1. Nb2Ru3Ge2(01-15) surface [R3m], Ge-terminated, with Ru and Nb beneath, from the bulk band edges: hybrid DFT (HSE06) IP 4.66 eV
2. Cr0.375Mo0.625Te2 [P63/mmc], random-alloy phase: r2SCAN+rVV10 volume per atom 25.9 Å³ per atom
3. delta′-LiAl3 [Pm-3m], (110) surface, ending in half a plane of LiAl over 2 Al: DFT (r2SCAN) work function 3.86 eV
4. Bi3Al5O12 [Ia-3d], interstitial Al: DD-RSH-CAM (+1/+3) thermodynamic transition level above the valence band edge 3.68 eV, (+1/+3) thermodynamic transition level below the conduction band edge 1.51 eV
5. ordered Hf0.25Zr0.75O2 [I-42m], substitutional aluminum impurity at the hafnium site: r2SCAN with HSE06 band edges no. of unpaired electrons for defect charge +3 0.00, no. of unpaired electrons for defect charge +2 1, no. of unpaired electrons for defect charge +1 0.00, no. of unpaired electrons for defect charge -1 0.00
6. Cu2CdGeTeSe3 [Cm], N on Se's site, site 2a at 0.89 0 0.75: r2SCAN+rVV10 with HSE06 band edges (-1/0) thermodynamic transition level above the valence band edge 0.04 eV, (-1/0) thermodynamic transition level below the conduction band edge 0.76 eV
7. Ag2CdGeTe3Se [Cm], Cd vacancy: r2SCAN+rVV10 with HSE06 band edges no. of unpaired electrons for defect charge 0 0.00, no. of unpaired electrons for defect charge -1 1, no. of unpaired electrons for defect charge -2 0.00
8. AgInW2O8 [P2/c], silver vacancy, at the defect's most favorable μ limit: r2SCAN with HSE06 band edges (remark: further charges may be stable) E_form (EF at midgap) 0.52 eV
9. CuCd2InS4(1 0 1) surface [I-42m], terminated by a half-occupied layer of Cu, with S beneath, from the bulk band edges: DFT (r2SCAN) IP 5.51 eV
10. KAgHfTe2Se [P21/m], substitutional aluminum impurity at the hafnium site, at the defect's most favorable μ limit: r2SCAN+rVV10 with HSE06 band edges formation energy at the VBM for charge state 0 0.83 eV, formation energy at the VBM for charge state -1 0.86 eV
11. Cd0.857Ge0.143Te [F-43m], random alloy: r2SCAN+rVV10 average nearest-neighbor distance d(Cd–Te) 2.83 Å, average nearest-neighbor distance d(Ge–Te) 2.89 Å
12. Bi2Nb3S6(10-10) surface [P63/mcm], terminated by a half-occupied layer of NbS2, with BiNbS2 beneath: DFT (r2SCAN) direction-averaged surface stress (tensile positive) 0.0 N/m
13. B4C(0 0 1) surface [P1], B3C-terminated, with 2 B, 2 B, C, C and 2 B beneath and, on the other side, terminated by 2 B, with 2 B, C, C, 2 B, 2 B, B3C, 2 B, 2 B, C, C and B beneath: DFT (r2SCAN) average surface energy 3.13 J/m^2, tensile surface stress averaged over both faces and all in-plane directions -0.1 N/m
14. alpha-quartz GeO2 [P3121], complex of a substitutional fluorine impurity at the oxygen site and a substitutional fluorine impurity at the oxygen site: hybrid DFT (HSE06) total magnetic moment in charge state +2 0 μB, total magnetic moment in charge state 0 0 μB, total magnetic moment in charge state -2 0 μB
15. orthorhombic Mo2C, Cr at infinite dilution: DFT (r2SCAN) (remark: it replaces Mo) dissolution energy at saturation 0.32 eV, volume change of the host lattice -2.2 Å³ per solute atom, impurity moment μ_imp 1.9 μB
16. Ca2ZnSbN(0 0 1) surface [P4/mmm], terminated by a half-occupied layer of ZnSb, with Ca2N beneath: DFT (r2SCAN) outward shift δz of outer Zn atoms with respect to mid-slab -0.21 Å, outward shift δz of outer Sb atoms with respect to mid-slab 0.48 Å
17. ordered Hg0.5Zn0.5Te(1 1 0) surface [I-42d], Te-terminated, with HgZn beneath, from the bulk band edges: r2SCAN+rVV10 CBM depth below vacuum 4.61 eV
18. NaSr3SbO6(01-12) surface [R-3c], terminated by a half-occupied layer of NaSr, with O beneath: DFT (r2SCAN) direction-averaged surface stress (tensile positive) 0.5 N/m
19. LaMgPtGe2(0 0 1) surface [I-4m2], terminated by a half-occupied layer of La, with Ge beneath: DFT (r2SCAN) E_surf 1.35 J/m^2
20. chalcopyrite ZnSiSb2, antimony-on-zinc antisite: hybrid DFT (HSE06) (remark: further charges may be stable) (+1/+2) thermodynamic transition level above the valence band edge 0.25 eV, (+1/+2) thermodynamic transition level below the conduction band edge 0.93 eV, (-1/+1) thermodynamic transition level above the valence band edge 0.76 eV, (-1/+1) thermodynamic transition level below the conduction band edge 0.41 eV
21. Si0.745Ge0.255 [Fd-3m], random alloy: DFT (r2SCAN) formation energy per atom 0.01 eV per atom
22. Cu2CdGeTe2S2 [C2], substitutional nickel impurity at the copper site: r2SCAN with HSE06 band edges no. of unpaired electrons for defect charge +1 2, no. of unpaired electrons for defect charge 0 1
23. CdSiAsP [I212121], In on Cd's site, in the growth that favours it most: r2SCAN with HSE06 band edges formation energy at the VBM for charge state +1 -0.56 eV, formation energy at the VBM for charge state 0 1.27 eV, formation energy at the VBM for charge state -1 3.42 eV
24. alpha-TeO2(0 0 1) surface [P41212], O-terminated, with Te beneath: DFT (r2SCAN) direction-averaged surface stress (tensile positive) -0.2 N/m